Simulation summary

Compound	Space group	Theory	Remark	Result
monoclinic TaCoO4	P21/c, No. 14	r2SCAN+rVV10	the magnetic order is undecided	net magnetization 0.00 Bohr magnetons per atom
orthorhombic AuAg2	Immm, No. 71	r²SCAN	-	shear modulus 30 GPa; Young's modulus (Y) 83 GPa